Calculated properties

r²SCAN+rVV10 gives PrAlO₃(101̄4) [R3̄c] with a Cu₁₅Si₄(110) [I4̄3d] overlayer (remark: this method failed a lab check: work of separation) a separation work of 1.14 J/m^2.
r²SCAN+rVV10 gives MgPSe₃(0001) [R3̄] with an In(101) [I4/mmm] overlayer (remark: this method failed a lab check: work of separation) a separation work of 0.308 J/m^2.
r²SCAN+rVV10 predicts that NaBr(100) [Fm3̄m] with a BaZrN₂(001) [P4/nmm] overlayer, fit 2 has a separation work of 0.294 J/m^2, a shortest film–substrate distance of 2.49 Å and an interface dipole of -0.608 eV.
r²SCAN+rVV10 predicts that Nb₃Ge(100) [Pm3̄n] with an In(001) [I4/mmm] overlayer has a separation work of 2.52 J/m^2, a shortest film–substrate distance of 2.77 Å and a V_CPD of 0.265 eV.
r²SCAN+rVV10 gives OsP₂(101) [Pnnm] with an Al(100) [Fm3̄m] overlayer (remark: this method failed a lab check: work of separation) a separation work of 2.75 J/m^2.
r²SCAN+rVV10 predicts that Ag₂SO₄(001) [Fddd] with an InGa₃N₄(010) [Cm] [wurtzite (11-20)] overlayer has a separation work of 1.25 J/m^2, a shortest film–substrate distance of 1.95 Å and an interface dipole of 0.176 eV.
r²SCAN+rVV10 predicts that HfO₂(101) [P4₂/nmc] with a 6H SiC(0001)B overlayer has a separation work of 2.25 J/m^2, a shortest film–substrate distance of 1.47 Å and an interface dipole of 0.927 eV.
r²SCAN+rVV10 predicts that Fm-3m BaTe(100) on Ia-3 AgSbF6(100) has a separation work of 0.837 J/m^2, a shortest film–substrate distance of 2.59 Å and an interface dipole of -0.448 eV.
r²SCAN+rVV10 predicts that P4/nmm LaOF(100) on P-4m2 AlGaAs2(100) [zincblende (110)] has a separation work of 1.83 J/m^2, a shortest film–substrate distance of 1.79 Å and an interface dipole of -3.07 eV.
r²SCAN+rVV10 predicts that PbClF(001) [P4/nmm] with a NaInSe₂(101̄4) [R3̄m] overlayer has a separation work of 0.581 J/m^2, a shortest film–substrate distance of 2.67 Å and an interface dipole of -0.417 eV.
r²SCAN+rVV10 gives MgO(100) [Fm3̄m] with a TiAl₃(001) [I4/mmm] overlayer (remark: this method failed a lab check: work of separation) a separation work of 0.776 J/m^2.
r²SCAN+rVV10 predicts that Hf(0001) deposited on LiYF₄(101) (remark: this method failed a lab check: a work of adhesion's change between two substrates) has an ideal work of separation (W_sep) of 0.820 J/m^2, a work of adhesion W_ad (at most 2γ_metal) of 0.820 J/m^2 and a contact angle of 128 °.
r²SCAN+rVV10 gives NbFeSb(110) [F4̄3m] with a Ca₃BiN(110) [Pm3̄m] overlayer a separation work of 1.40 J/m^2, a shortest film–substrate distance of 1.92 Å and an interface dipole of -2.56 eV.
r²SCAN+rVV10 predicts that Immm Na2PtO2(011) on I-42d AgAlS2(101) has a separation work of 0.755 J/m^2, a shortest film–substrate distance of 2.25 Å and an interface dipole of -2.02 eV.
r²SCAN+rVV10 predicts that SrAg₅(0001) [P6/mmm] with an Al(111) [Fm3̄m] overlayer has a separation work of 2.15 J/m^2, a shortest film–substrate distance of 2.71 Å and a V_CPD of -0.00434 eV.
r²SCAN+rVV10 gives La₂O₂S(0001) [P3̄m1] with a Co₂MnSi(111) [Fm3̄m] overlayer (remark: this method failed a lab check: work of separation) a separation work of 2.27 J/m^2.
r²SCAN+rVV10 gives P-3m1 MgI2(0001) on R-3m KPrS2(0001) a separation work of 0.173 J/m^2, a shortest film–substrate distance of 3.67 Å and an interface dipole of 0.365 eV.
r²SCAN+rVV10 gives Bi₂MoO₆(110) [Pca2₁] with a CuInO₂(112̄0) [R3̄m] overlayer a separation work of 1.06 J/m^2, a shortest film–substrate distance of 2.10 Å and an interface dipole of -0.146 eV.
r²SCAN+rVV10 gives TaIr₃(111) [Pm3̄m] with a PtCoO₂(0001) [R3̄m] overlayer a separation work of 6.61 J/m^2, a shortest film–substrate distance of 2.73 Å and a V_CPD of 0.0734 eV.
r²SCAN+rVV10 gives HfIr₃(110) [Pm3̄m] with a CaAg(001) [Cmcm] overlayer a separation work of 3.38 J/m^2, a shortest film–substrate distance of 2.66 Å and a V_CPD of -1.50 eV.
r²SCAN+rVV10 predicts that Cu(111) deposited on La₂O₃(0001) (remark: this method failed a lab check: a work of adhesion's change between two substrates) has an ideal work of separation (W_sep) of 1.00 J/m^2, a work of adhesion W_ad (at most 2γ_metal) of 0.997 J/m^2 and a contact angle of 118 °.
r²SCAN+rVV10 gives CuInSe₂(101) [I4̄2d] with a Te(101̄0) [P3₁21] overlayer a separation work of 0.325 J/m^2, a shortest film–substrate distance of 2.53 Å and an interface dipole of -0.413 eV.
r²SCAN+rVV10 predicts that the Mg₂Ga₂S₅ homobilayer (remark: this method failed a lab check: work of separation) has an interfacial work of separation of 0.258 J/m^2.
r²SCAN+rVV10 gives ZrTe₃(001) [P2₁/m] with an In(001) [I4/mmm] overlayer a separation work of 0.611 J/m^2, a shortest film–substrate distance of 3.13 Å and a V_CPD of -0.863 eV.
r²SCAN+rVV10 gives Cu₂GeTe₃(010) [Imm2] with a Cu₃Sn(100) [Pmmn] overlayer, fit 2 a separation work of 0.868 J/m^2, a shortest film–substrate distance of 2.47 Å and a V_CPD of 0.0561 eV.
r²SCAN+rVV10 predicts that Ba₂PbO₄(001) [I4/mmm] with a MnO₂(100) [P4₂/mnm] overlayer has a separation work of 0.867 J/m^2, a shortest film–substrate distance of 2.61 Å and an interface dipole of 3.24 eV.
r²SCAN+rVV10 gives P6/mmm TaB2(10-12) on P63/mmc Zr2InN(10-10), fit 4 a separation work of 2.11 J/m^2, a shortest film–substrate distance of 2.53 Å and a V_CPD of 0.412 eV.
r²SCAN+rVV10 predicts that HfSe₃(001) [P2₁/m] with a K(110) [Im3̄m] overlayer (remark: this method failed a lab check: work of separation) has a separation work of 1.37 J/m^2.
r²SCAN+rVV10 predicts that YScO₃(001) [Pnma] with an Ag(110) [Fm3̄m] overlayer (remark: this method failed a lab check: work of separation) has a separation work of 1.02 J/m^2.
r²SCAN+rVV10 predicts that Ba₅Nb₄O₁₅(0001) [P3̄m1] with a MoSe₂(0001) [P6₃/mmc] overlayer has a separation work of 0.385 J/m^2, a shortest film–substrate distance of 3.42 Å and an interface dipole of 0.355 eV.
r²SCAN+rVV10 predicts that Sr₂NI(0001) [R3̄m] with a TaB₂(0001) [P6/mmm] overlayer (remark: this method failed a lab check: work of separation) has a separation work of 0.468 J/m^2.
r²SCAN+rVV10 gives P63/mmc Ti(0001) on Pm-3m YB6(111) a separation work of 4.44 J/m^2, a shortest film–substrate distance of 2.39 Å and a V_CPD of 0.517 eV.